DFT results

[Cd(C2H7NO)(H2O)4]²⁺ + C2H7NO = [Cd(C2H7NO)2(H2O)2]²⁺ + 2 H2O (aqueous), ligand, in any protonation state: ethanolamine; ωB97M-V/SMD//B3LYP-D4 with 12 explicit outer waters (remark: this method missed its lab check; the method's mean absolute error on like measurements is 2.5 log units); log10 of the binding constant at 25 °C 3.1; standard Gibbs energy of reaction at 25 °C -17.8 kJ/mol
[Cu(H2O)6]²⁺ + C6H15NO3 = [Cu(C6H15NO3)(H2O)]²⁺ + 5 H2O (aqueous), ligand, in any protonation state: triethanolamine; ωB97M-V/SMD//B3LYP-D4 with 12 explicit outer waters (remark: this method missed its lab check; the method's mean absolute error on like measurements is 2.5 log units); log10 of the binding constant at 25 °C 10.0; standard Gibbs energy of reaction at 25 °C -56.8 kJ/mol
aqueous-phase ligand substitution [Ba(H2O)9]²⁺ + F⁻ → [BaF(H2O)7]⁺ + 2 H2O; ωB97M-V/SMD//B3LYP-D4 with no outer waters (remark: this method missed its lab check; the method's mean absolute error on like measurements is 9.3 log units); log10 of the binding constant at 25 °C 8.4; standard Gibbs energy of reaction at 25 °C -47.9 kJ/mol
[Ru(CH2N5)(H2O)5]⁺(aq) + CH2N5⁻(aq) ⇌ [Ru(CH2N5)2(H2O)4](aq) + H2O, ligand, in any protonation state: 5-aminotetrazolate; PBE0-D3(BJ)/SMD//B3LYP-D4 with 12 explicit outer waters (remark: the same calculation in ωB97M-V/SMD missed its lab check; the method's mean absolute error on like measurements is 3.3 log units); log10 of the binding constant at 25 °C 7.5
reaction [Sc(C2O4)(H2O)5]⁺ + C2O4²⁻ ⇌ [Sc(C2O4)2(H2O)3]⁻ + 2 H2O in aqueous solution, ligand, in any protonation state: oxalate; PBE0-D3(BJ)/SMD//B3LYP-D4 with no outer waters (remark: the same calculation in ωB97M-V/SMD missed its lab check; the method's mean absolute error on like measurements is 10.0 log units); log10 of the binding constant at 25 °C 16.3
binding of C2O4²⁻ to [Ce(C2O4)2(H2O)4]⁻ in water to give [Ce(C2O4)3(H2O)2]³⁻ and 2 H2O, ligand, in any protonation state: oxalate; LC-ωPBE-D3(BJ)/SMD//B3LYP-D4 with no outer waters (remark: the same calculation in ωB97M-V/SMD missed its lab check; the method's mean absolute error on like measurements is 10.4 log units); log10 of the binding constant at 25 °C 8.2
[Zn(NH2OH)2(H2O)4]²⁺(aq) + NH2OH(aq) ⇌ [Zn(NH2OH)3(H2O)3]²⁺(aq) + H2O, ligand, in any protonation state: hydroxylamine; LC-ωPBE-D3(BJ)/SMD//B3LYP-D4 with no outer waters (remark: the same calculation in ωB97M-V/SMD missed its lab check; the method's mean absolute error on like measurements is 10.4 log units; a structure keeps a stray imaginary mode); log10 of the binding constant at 25 °C 2.2
the aqueous equilibrium [Mn(H2O)6]³⁺ + C2H6O7P2²⁻ ⇌ [Mn(C2H6O7P2)(H2O)4]⁺ + 2 H2O, ligand, in any protonation state: 1-hydroxyethane-1,1-diphosphonate; ωB97M-V/SMD//B3LYP-D4 with 12 explicit outer waters (remark: this method missed its lab check; the method's mean absolute error on like measurements is 2.5 log units); log10 of the binding constant at 25 °C 10.6; standard Gibbs energy of reaction at 25 °C -60.6 kJ/mol
reaction [Cr(C2H3O2)(H2O)5]²⁺ + C2H3O2⁻ ⇌ [Cr(C2H3O2)2(H2O)4]⁺ + H2O in aqueous solution, ligand, in any protonation state: acetate; r²SCAN-D4/SMD//B3LYP-D4 with no outer waters (remark: the same calculation in ωB97M-V/SMD missed its lab check; the method's mean absolute error on like measurements is 10.1 log units); log10 of the binding constant at 25 °C 13.1
[Hg(C2H3O2)(H2O)3]⁺(aq) + C2H3O2⁻(aq) ⇌ [Hg(C2H3O2)2(H2O)2](aq) + H2O, ligand, in any protonation state: acetate; ωB97M-V/SMD//B3LYP-D4 with no outer waters (remark: this method missed its lab check; the method's mean absolute error on like measurements is 9.3 log units); log10 of the binding constant at 25 °C 10.4; standard Gibbs energy of reaction at 25 °C -59.6 kJ/mol
formation of [Hg(C3H2O4)2(H2O)]²⁻ from [Hg(C3H3O4)(OH)(H2O)2] and C3H2O4²⁻ with release of 2 H2O in aqueous solution, ligand, in any protonation state: malonate; PBE0-D3(BJ)/SMD//B3LYP-D4 with no outer waters (remark: the same calculation in ωB97M-V/SMD missed its lab check; the method's mean absolute error on like measurements is 10.0 log units); log10 of the binding constant at 25 °C 7.7